At the EAM (force field) level, orthorhombic Ag₄Au₂Cu (space group Immm, orthorhombic) (remark: doubtful: the cell and its end members may not have kept one structure) shows an energy of mixing from Ag6Cu and Au6Cu in the Immm structure of 5.395 meV/atom.